First-principles data

GaN, complex of substitutional B on the Ga site and substitutional As on the N site, C1 geometry, q = +2 / RPBE at r2SCAN's lattice / mean distance from B to 3 N neighbours (for the defect's B) 1.541 Å